With LDA, we obtain for Tl2ClBr (P4mm) a Debye temperature from elastic constants of 156.7 K.

With PET-OMat-S (machine-learned potential), we obtain for ordered Si0.5Ge0.5 (P21, monoclinic) a Debye temperature from elastic constants of 407.0 K.

Calculations on lead sulfate (PbSO4) (Pmn21, orthorhombic) with PBE yield a Debye temperature from elastic constants of 235.4 K.

With PBEsol, we obtain for Cd3Be3S5Se (P3m1) a Debye temperature from elastic constants of 313.1 K.